First-principles data

Formula  Symmetry  Method  Result
Au2RhTa  Pmma  r²SCAN  σ_abs/V for a small spherical nanoparticle in water at λ = 400–700 nm 11 μm²/μm³; σ_abs/V for a small spherical nanoparticle in water at λ = 700–1350 nm 4.4 μm²/μm³
In5RhMg  P4/mmm  r²SCAN  11 component of the elastic stiffness tensor in Voigt notation 101 GPa; 12 component of the elastic stiffness tensor in Voigt notation 45.5 GPa; 13 component of the elastic stiffness tensor in Voigt notation 51.3 GPa; 33 component of the elastic stiffness tensor in Voigt notation 77.9 GPa; 44 component of the elastic stiffness tensor in Voigt notation 2.8 GPa; 66 component of the elastic stiffness tensor in Voigt notation 12.0 GPa
Al7Ir5Y6  P63/mcm  r²SCAN  average Bader charge of Y 1.58 e; average Bader charge of Ir -3.51 e; average Bader charge of Al 1.15 e
TaAl12  Im-3  r²SCAN  Ta 5d partial density of states at the Fermi level per eV per Ta atom 1.96; Al 3p partial density of states at the Fermi level per eV per Al atom 0.35